PBE gives Al8LaY3 in P-4m2 a formation energy of -0.52 eV/atom.